| crystal | case | functional | remark | binding energy (positive if bound) relative to 2 separate atoms of interstitial F 4.7 Å into the amorphous Si3N4 (Fermi level at the VBM of GaN) [eV] | binding energy (positive if bound) relative to 2 separate atoms of interstitial F 4.7 Å into the amorphous Si3N4 (Fermi level at mid-gap of GaN) [eV] | binding energy (positive if bound) relative to 2 separate atoms of interstitial F 4.7 Å into the amorphous Si3N4 (Fermi level at the CBM of GaN) [eV] |
|---|---|---|---|---|---|---|
| N vacancy decorated with 2 F atoms in the interfacial region of Si<sub>3</sub>N<sub>4</sub> on the polar faces of GaN | 1.4 Å into the amorphous Si3N4 from interface 2, the N face, (000-1), of GaN against Si3N4 | HSE06 | one site in one model; not checked against measurements | 7.73 | 3.92 | 1.68 |